Calculated properties

| Formula | Space group | System | Functional | Remark | Result | observed |
|---|---|---|---|---|---|---|
| ordered Ga0.5Al0.5N | P3m1, #156 | (11-20) surface, d_slab = 4.7 Å | vdW-DF | - | ionisation energy 5.49 eV | - |
| δ-AuSn | P63/mmc | neutral Au vacancy, 32-atom cell | DFT-PBE | - | mean radial displacement of the defect's first coordination shell (positive outward) -0.106 angstrom; maximum displacement of a host atom from its unrelaxed position 0.187 angstrom | - |
| InAgMg6 | P4/mmm, #123 | Mn dopant on a Mg site (MnMg) (next to 4 In and 8 Mg), 1 out of 24 | DFT-PBE | - | substitution energy 0.78 eV | - |
| Ag2ReCl6 | R-3, #148 | two-dimensional crystal, layer count 1 | DFT-r2SCAN | - | conduction band minimum below the vacuum level 5.27 eV | - |
| AgNaO | F-43m, #216 | (110) surface, d_slab = 8.1 Å | DFT-r2SCAN | - | ionisation energy 3.52 eV | - |
| Pd | Fm-3m | (111) surface, 6.7 Å film | DFT-PBE | doubtful: it includes the strain energy of another functional's geometry | surface energy per unit area 1.33 J m⁻² | Pd (fcc, Fm-3m): mean surface energy 2.1 J/m² |
| AgAl | P-6m2 | (11-20) surface, 10.2 Å film | WC | doubtful: it includes the strain energy of another functional's geometry | surface energy per unit area 1.04 J m⁻² | - |
| alpha-Bi2O3 | P21/c | (010) surface, 4.0 Å film | PBE+D4 | - | theoretical smallest valence-to-conduction band gap at the same k-point 3.132 eV | bulk Bi2O3 (β, tetragonal, P-421c): band gap 2.58 eV |
| SnPbHg2S4 | Cmmm, #65 | - | SevenNet-0 (machine-learned potential) | - | enthalpy of formation -0.20 eV/atom | - |
| ordered Si0.5Sn0.5 | P63mc, #186 | (11-20) surface, hydrogen-terminated film, 8.5 Å thick | DFT-PBEsol | - | surface formation energy with respect to the bulk and H2 molecules 0.314 J m⁻² | - |
| Mg4InSb | R-3m | neutral N interstitial, 24-atom cell, from the pure elements | DFT-PBE | - | energy of formation -0.49 eV | - |
| Ga2TeS | - | sheet | DFT-PBEsol | doubtful | ionisation energy 5.52 eV | - |
| Pt5Pd3 | I4/mmm, #139 | - | PET-OMat-S (machine-learned potential) | - | VRH shear modulus G 44.14 GPa; Young's modulus (Voigt–Reuss–Hill average) 123.9 GPa; Γ-point frequency of the computational cell's topmost phonon branch 213.3 1/cm; alloy formation energy referenced to the Fm-3m phases of platinum and palladium -44.50 meV atom⁻¹; Poisson's ratio (Voigt–Reuss–Hill average) 0.404; longitudinal sound speed in the polycrystalline material 3.961 km s⁻¹ | - |
| VLuS6 | Pm, #6 | - | vdW-DF-cx | - | N(E) within ~0.2 eV of E_F 0.288 states/eV per atom | - |
| In6P5As | C222, #21 | - | GFN1-xTB (tight binding) | - | VRH shear modulus G 23.30 GPa; Young's modulus (Voigt–Reuss–Hill average) 62.46 GPa | - |
| TlRbTe | Pnma, #62 | - | HSE06@PBE | - | theoretical band gap E_g 1.66 eV | - |
| wurtzite BN | - | (10-10) surface, d_slab = 11.0 Å | RPBE | doubtful: it includes the strain energy of another functional's geometry | surface energy per unit area 2.04 J m⁻² | - |
| HAlO2 | - | sheet | r²SCAN+D4 | - | ionisation energy 6.06 eV | - |
| LiSi2N3 | Cmc21 | In substituting for Si, 1 in 12 | DFT-PBE | - | substitution energy 5.85 eV | - |
| In2Al2AsPBi2 | Cmm2, #35 | - | DFT-PBEsol | - | theoretical band gap E_g 0.00 eV | - |
| 2-MnP4 | P-1, #2 | - | DFT-HSE06 | - | theoretical band gap E_g 1.64 eV | MnP4 (monoclinic 8-layer (8L), C2/c): band gap 0.28 eV (single crystal, thermal gap, twice the resistivity activation energy, resistivity vs temperature) |
| zinc-blende ZnTe | - | (110) surface, d_slab = 8.7 Å | PBE+D3(BJ) | - | conduction band minimum below the vacuum level 3.50 eV | ZnTe (F-43m): electron affinity 3.5 eV (approximate value) |
| PtTe2 | P-3m1 | (11-20) surface, 8.1 Å film | DFT-PBE | - | surface energy per unit area 0.72 J m⁻² | - |
| ordered InP0.8As0.2 | R3m, #160 | (11-20) surface, d_slab = 6.4 Å | DFT (LDA) | - | ionisation energy 5.31 eV | - |